corundum-type Mg4Ta2O9 (space group P-3c1), Br-on-O substitution; the study of a defect in HSE06 (with r²SCAN's lattice and size correction); Br's donor level below the conduction-band bottom, by HSE06: 1.01 eV; defect's acceptor level by HSE06, above the valence-band top: 5.31 eV; defect's deepest level by HSE06, from the nearer band edge: 1.01 eV
BiMg3Al5Te9 (space group P1), Br on Te's site; the study of a defect in HSE06 (with r²SCAN+rVV10's lattice and size correction); Br's donor level below the conduction-band bottom, by HSE06: 0.37 eV; defect's acceptor level by HSE06, above the valence-band top: 1.65 eV; defect's deepest level by HSE06, from the nearer band edge: 0.37 eV
triclinic ordered Mg0.8Zn0.2O (space group P-1), Br-on-O substitution; a hydrogen-like model (on r²SCAN's band mass) (remark: a hydrogen-like estimate); Br's donor level below the conduction-band bottom, by HSE06: 0.04 eV; defect's deepest level by HSE06, from the nearer band edge: 0.04 eV